{"formula": "silica", "sg": "P3_121", "case": "(10-10) cleavage, α-quartz-type, non-planar cleavage with the two halves interpenetrating by 1.15 Å, each oxygen-terminated", "xc": "DFT-r2SCAN", "remark": "not checked against measurements; the slab may have begun to change phase, so it may depend on the thickness; may depend on the slab's thickness", "ideal work of separation to form two surfaces relaxed with (1×1) periodicity [J/m^2]": 3.26}